When CaTiV(PO4)3 (space group Cc) is calculated with r²SCAN+U, the elastic stiffness C11 is 226 GPa, the elastic stiffness C12 is 97.3 GPa, the elastic stiffness C13 is 92.7 GPa, the elastic stiffness C22 is 220 GPa, the elastic stiffness C23 is 95.2 GPa and the elastic stiffness C33 is 210 GPa.